We ran r2SCAN+rVV10 on NbPd$_3$(112) (I4/mmm) on Mg(10$\bar{1}$1) (P6$_3$/mmc), fit 3 and found that its ideal work of separation (W$_{sep}$) is 2.84 J m⁻², its shortest interfacial contact distance is 2.57 angstrom and its ΔΦ (NbPd$_3$ relative to Mg) is 1.00 eV.
When Ru(0001)/C-ended WC(0001) (tungsten carbide type) is calculated with r2SCAN+rVV10, the separation work is 6.41 J m⁻², the W$_{ad}$ (capped at 2γ_metal) is 6.41 J m⁻², the wetting angle θ is 12.6 ° and the equilibrium interfacial distance d$_0$ is 1.48 angstrom.
We ran r2SCAN+rVV10 on Cr(100) (Im$\bar{3}$m) on Ta$_2$B(001) (I4/mcm) and found that its ideal work of separation (W$_{sep}$) is 4.35 J m⁻², its shortest interfacial contact distance is 2.51 angstrom and its ΔΦ (Cr relative to Ta$_2$B) is -1.23 eV.
When Fm-3m LaSb(100) on P6/mmm TaB2(0001) is calculated with r2SCAN+rVV10, the ideal work of separation (W$_{sep}$) is 2.38 J m⁻², the shortest interfacial contact distance is 2.82 angstrom and the ΔΦ (LaSb relative to TaB$_2$) is -1.14 eV.